{"compound": "LaCoAl", "space_group": "Pbcm", "system": "substitutional Rh on the Co site, site fraction 1/8", "method": "HISS", "remark": "doubtful: it relaxed to a cell whose proportions differ from the given one's by over 8%", "electronic density of states near the Fermi level (within about 0.4 eV) [states/eV per atom]": 0.311}